First-principles data

In$_{2}$PtMg$_{6}$ (P31m), Zn substituting for Pt, 1 out of 6 by SG4 -> density of states within about 0.4 eV of the Fermi energy 0.364 states/eV per atom
Y2Ru2BSi2 (C2/m), C substituting for B, 1 in 4 by HSE06 hybrid DFT -> density of states within about 0.4 eV of the Fermi energy 0.295 states/eV per atom
V$_{2}$Sc$_{2}$O$_{7}$ (C2/m) by PBEsol+DMFT (remark: doubtful: the cells may differ in a second way, such as a distortion that only some of them made, so their differences needn't come from the stated change) -> theoretical energy band gap 0.0 eV
chalcopyrite SnZnAs$_{2}$, P substituting for As, 1 out of 16 by PET-OMAD-S (machine-learned potential) -> substitution energy 0.0 eV
U$_{3}$Si$_{2}$C$_{2}$ (I4/mmm), neutral B interstitial, supercell size: 35 atoms, reference: pure elements by DFT (PBEsol) -> energy of formation 1.0 eV
GaRhO$_{4}$ (110) surface (I4$_{1}$md), 11.2 Å thin film by HISS (remark: doubtful) -> electron affinity 8.5 eV
In$_{7}$Mg$_{2}$ (0001) surface (P-31m), 7.3 Å thin film by WC (remark: doubtful: it includes the strain energy of another functional's geometry) -> surface energy per unit area 0.6 J m-2
ordered InTe$_{0.75}$S$_{0.25}$ (Fmm2) by HSE06 hybrid DFT -> mass density 5.723 g/cm^3, avg. NN distance r$_{NN}$ 2.870 Å, a 7.045 Å, unit-cell edge length b 11.97 Å, c lattice constant 12.03 Å, average bond length from Te to its 2 closest atoms 2.821 Å
BaTlAs (P3m1) by DFT (PBEsol) -> compression modulus 35 GPa
AlW$_{5}$Ta$_{6}$ (Immm) by EAM (force field) -> lowest zone-center optical phonon frequency (negative if imaginary) 73.05 cm^-1
Cu$_{6}$Ag (110) surface (Immm), 8.4 Å thin film by r2SCAN meta-GGA -> density of states within about 0.2 eV of the Fermi energy 0.307 states/eV per atom
Y$_{5}$S$_{7}$ (C2/m), neutral S vacancy (site 4 of 4), 36-site supercell by r2SCAN meta-GGA -> density of states within about 0.4 eV of the Fermi energy 0.203 states/eV per atom
V$_{2}$W$_{2}$S$_{5}$Te$_{3}$ (P3m1) by BEEF-vdW -> density of states within about 0.4 eV of the Fermi energy 0.372 states/eV per atom, spin polarization near E$_{F}$ -20.59 %, maximum local spin moment 0.965 μB
ZnAuLaAs$_{2}$ (P3m1), Cd substituting for Zn, 1 out of 9 by HSE06 hybrid DFT -> density of states within about 0.4 eV of the Fermi energy 0.033 states/eV per atom
Re<sub>2</sub>SeTe<sub>3</sub> (P-1), two-dimensional crystal, number of layers: 2 by r2SCAN+rVV10 -> theoretical smallest valence-to-conduction band gap at the same k-point 1.167 eV
Al$_{4}$ZnAs$_{4}$Se (11-20) surface (R3m), 8.0 Å thin film by sX-LDA -> theoretical smallest valence-to-conduction band gap at the same k-point 1.808 eV